Simulation summary

manganese vanadium oxide Mn2V3O8 (#12) by HSE06 hybrid DFT -> formation energy per atom -2.4 eV per atom
titanium manganese silicide Ti2Mn3Si (#194) by r2SCAN meta-GGA -> formation energy per atom -0.4 eV per atom